Calculated properties

Formula, Symmetry, System, Theory, Remark, "Log10 of H's tracer diffusion coefficient (or its upper limit) at 600 K with 2% of its sites empty, in dynamics under a potential corrected by DFT [cm²/s]", Log ionic conductivity of H (or its upper limit) at 600 K with 2% of its sites empty [log₁₀ of S/cm]
CsSrH3, #221, "element: H, temperature: 600, vacancies: 2", "PET-MAD corrected by r2SCAN, by classical dynamics", an upper limit, -6.81, -1.80